First-principles data

DFT (r2SCAN) predicts that Al₂In₃P₅ (space group I4̄m2, #119) (ε_biax = -2% in the (001) plane) has an energy relative to the unstrained cell of 6.716 meV/atom and a mean in-plane stress, positive in tension of -2.333 GPa.

mBEEF predicts that HgPbSe₂ (space group P4̄m2, #115) (ε_biax = +2% in the (110) plane) has an energy relative to the unstrained cell of 1.988 meV/atom and a mean in-plane stress, positive in tension of 0.475 GPa.

PBEsol+D3(BJ) gives AlGa₂N₃ (space group I4̄m2, #119) (-2.25% (110) biaxial strain, out-of-plane dimension fixed) an energy relative to the unstrained cell of 15.46 meV/atom and a mean in-plane stress, positive in tension of -10.54 GPa.

DFT-PBEsol predicts that HgSnYb (space group P6₃mc, #186) (ε_biax = +1% in the (0001) plane) has an energy relative to the unstrained cell of 2.068 meV/atom and a mean in-plane stress, positive in tension of 1.315 GPa.

r2SCAN+rVV10 gives zircon-type LuO₄V (space group I4₁/amd, #141) (ε_biax = +1.6% in the (001) plane) an energy relative to the unstrained cell of 5.546 meV/atom and a mean in-plane stress, positive in tension of 4.248 GPa.

DFT-PBEsol predicts that CaMg₂P₂ (space group P3̄m1, #164) (uniaxial strain ε = -3.6% along [0001]) has an energy relative to the unstrained cell of 7.669 meV/atom and a uniaxial stress, positive in tension of -3.156 GPa.

MACE-MPA-0 (machine-learned potential) predicts that F₂SeTeY₂ (space group C2/m, #12) (ε_biax = +1% in the (010) plane) has an energy relative to the unstrained cell of 1.595 meV/atom and a mean in-plane stress, positive in tension of 1.062 GPa.

r2SCAN+D4+SOC gives BiCa₂OSbSr₂ (space group I4mm, #107) (uniaxial strain ε = -2% along [001]) an energy relative to the unstrained cell of 2.863 meV/atom and a uniaxial stress, positive in tension of -1.685 GPa.

PET-OMat-S (machine-learned potential) predicts that Cu₄GeS₆Sn (space group Cm, #8) (+3% (100) biaxial strain, out-of-plane dimension fixed) has an energy relative to the unstrained cell of 16.63 meV/atom and a mean in-plane stress, positive in tension of 4.224 GPa.

PET-OMAD-S (machine-learned potential) predicts that InMgPdRu (space group F4̄3m, #216) (-2.4% (111) biaxial strain, out-of-plane dimension fixed) has an energy relative to the unstrained cell of 20.62 meV/atom and a mean in-plane stress, positive in tension of -9.281 GPa.

r2SCAN+D3(BJ)-ATM gives In3Ga2As4Sb (space group R3m) (+2% biaxial strain in the (0001) plane, other dimensions held) an energy relative to the unstrained cell of 9.078 meV/atom and a mean in-plane stress, positive in tension of 2.559 GPa.

MACE-MPA-0 (machine-learned potential) gives hexagonal Si₂W (+1% [11̄00] uniaxial strain, lateral dimensions fixed) an energy relative to the unstrained cell of 2.314 meV/atom and a uniaxial stress, positive in tension of 5.469 GPa.

PET-OMat-S (machine-learned potential) gives 8H-CSi (+1% (0001) biaxial strain, out-of-plane dimension fixed) an energy relative to the unstrained cell of 3.688 meV/atom and a mean in-plane stress, positive in tension of 5.500 GPa.

DFT (r2SCAN) gives anticotunnite Li₂O (+2.4% (001) biaxial strain, out-of-plane dimension fixed) an energy relative to the unstrained cell of 5.466 meV/atom and a mean in-plane stress, positive in tension of 4.576 GPa.

DFT-PBEsol predicts that YInSc2Al2N6 (space group Cm) (+1.5% shear strain between [001] and [010]) has an energy relative to the unstrained cell of 1.230 meV/atom and a shear stress of 2.385 GPa.

PET-MAD-S 1.6 (machine-learned potential) predicts that Cd₄HgSSe₄ (space group R3m, #160) (ε_biax = +1.6% in the (0001) plane) has an energy relative to the unstrained cell of 3.712 meV/atom and a mean in-plane stress, positive in tension of 1.310 GPa.